First-principles data

Calculations on a surface W atom (bonded to 2 O and 10 W, and to O of the adsorbate; 1.1 Å below the adsorbate-free surface's top heavy atom) beside the adsorbed product of the step H2O → OH* + H* (H2O dissociates at a bond to H) on W(110)-(2×1)-O (θ = 1/2, 3-fold hollow sites) (areal coverage of 0.88 per square nanometer) with r2SCAN ΔSCF on r2SCAN+rVV10 geometries (remark: its lab check passed, but had no case like this; the product may have lower forms) yield a W 4f7/2 BE (vs. E$_{F}$, one-point calibration to experiment) of 31.94 eV, a XPS chemical shift of W 4f7/2 from the substrate component of 0.55 eV, an initial-state contribution to the substrate-referenced tungsten 4f7/2 binding-energy shift of 0.68 eV and a final-state contribution to the W 4f7/2 core-level shift relative to the substrate peak of -0.13 eV.